| Formula | Case | Method | Cubic-to-harmonic force ratio in percent at classical thermal displacements | 4ph percentage of the scattering rate of heat-carrying modes | Tunnelling contribution as a percentage of thermal conductivity |
|---|---|---|---|---|---|
| chalcopyrite ZnSiSb2 | absolute temperature 600 K | r2SCAN+rVV10 | 25 | 26 | 1 |